* α-quartz GeO2 (P3121), interstitial H, charge +1: r2SCAN Bader charge of one Ge atom 3.0 Å from the defect center 2.51 e, average net Bader charge of 2 oxygen atoms at a distance of 3.1 Å from the defect centre -1.27 e, Bader charge of one Ge atom 3.1 Å from the defect center 2.51 e, average net Bader charge of 2 oxygen atoms at a distance of 3.3 Å from the defect centre -1.25 e, Bader charge of one O atom 3.4 Å from the defect center -1.25 e, Bader charge of one Ge atom 3.4 Å from the defect center 2.52 e
* germanium, Ga_Ge–H_i complex, at the measured lattice, charge 0, atom: Ge with 1 Ga at 2.40 Å and 3 Ge at 2.44 Å, 2.4 Å from the defect: r2SCAN ground-state q_Bader(Ge) -0.11 e, change in Ge Bader charge relative to the perfect crystal -0.11 e
* Si0.5Ge0.5(100)-(2×1) with the dangling bond of every dimer atom saturated by one H, surface Ge atom (bonded to H and 2 Ge, and to Si of the adsorbate; 0.1 Å above the adsorbate-free surface's top heavy atom) beside reacted SiF2 (inserted into a surface Ge-Si bond), coverage 0.82 per nm²: r2SCAN on r2SCAN+rVV10 geometries (remark: one random arrangement of the alloy; other products may be lower) Bader atomic charge q(Ge) in the electronic ground state 0.16 e, q_Bader(Ge) with the core hole (hole charge included) -0.27 e